Computed values

According to r2SCAN+rVV10, C8H9BrOS in P-1 has a C24 of 0.8 GPa, a C25 of -0.6 GPa, a C26 of -2.6 GPa, a C34 of -1.2 GPa, a C35 of -1.1 GPa and a C36 of 0.4 GPa.

According to DFT (r2SCAN), HfNb2 in Fd-3m, no. 227 (remark: metallic, and in good metals electrons carry most of the heat) has a B/G ratio of 5.75, a longitudinal sound velocity vL of 4.27 km/s, a shear wave velocity of 1.60 km/s, an average acoustic velocity of 1.82 km/s, a T_Debye of 200 K and a glass limit of κ_lat of 0.57 W/mK.

At the r2SCAN+rVV10 level, BaSrPdIn in R3m, no. 160 shows a maximum ρλ over the transport axes of 30.2 ×10⁻¹⁶ Ω m² and a spin polarisation of the current of -15 %.

At the DFT (r2SCAN) level, CuCdF5 in P-1, no. 2 shows a hole effective mass at 24° from [110] of 0.93 m0 and a hole effective mass at 20° from [1−1−1] of 3.0 m0.

At the DFT (r2SCAN) level, Cu2CdMnS4 in I-42m, no. 121 shows a nearest-neighbour bond length d(Cu–S) of 2.28 Å, a nearest-neighbour bond length d(Mn–S) of 2.30 Å and a nearest-neighbour bond length d(Cd–S) of 2.54 Å.

According to hybrid DFT (HSE06), Ca2NiO3Br in P4/nmm has a maximum absolute site-projected moment within Ni spheres of 0.91 μ_B and a maximum absolute site-projected moment within O spheres of 0.13 μ_B.

At the r2SCAN+rVV10 level, CsTlRe2O8 in P-3m1 shows an occupation n_5d per Re atom of 3.9, an occupied Re 5d band center relative to the valence band maximum of -4.49 eV, an occupation n_2p per O atom of 4.7 and an occupied O 2p band center relative to the valence band maximum of -2.36 eV.

At the DFT (r2SCAN) level, Zr4AlC3 in P6_3/mmc, no. 194 shows a G of 125 GPa, an E of 298 GPa, a Poisson coefficient of 0.20, a mass density of 5.81 g/cm^3, a bulk modulus −V(∂P/∂V) of 163 GPa and a universal elastic anisotropy index of 0.05.

At the DFT (r2SCAN) level, CsCl-type MnHg in Pm-3m shows an imaginary part of the interband dielectric function at 0.5 eV of 22, an imaginary part of the interband dielectric function at 0.75 eV of 32, an imaginary part of the interband dielectric function at 1 eV of 60, an imaginary part of the interband dielectric function at 1.25 eV of 21, an imaginary part of the interband dielectric function at 1.5 eV of 13 and an imaginary part of the interband dielectric function at 2 eV of 8.8.

At the DFT (r2SCAN) level, CaAl3(BO3)4 in R32, no. 155 shows a G of 84.7 GPa, an E of 220 GPa, a Poisson coefficient of 0.30, a mass density of 3.25 g/cm^3, a bulk modulus −V(∂P/∂V) of 174 GPa and a universal elastic anisotropy index of 0.75.

At the DFT (r2SCAN) level, RbBaPaO4 in I4mm, no. 107 shows a density-of-states mass of conduction electrons of 29 m0, a conduction-band effective DOS at 300 K of 3.9e+21 cm⁻³, an energy of the next conduction band above the lowest one of 0.22 eV, an effective mass of a hole (m*h) of 4.3 m0, a mdh* of 6.1 m0 and an effective density of states in the valence band at 300 K of 3.8e+20 cm⁻³.

According to r2SCAN+rVV10, TaOBr2Cl in C2/m, no. 12 has a mean Bader effective charge QB of Ta of 2.66 e, a mean Bader effective charge QB of O of -1.18 e, a mean Bader effective charge QB of Br of -0.48 e and a mean Bader effective charge QB of Cl of -0.51 e.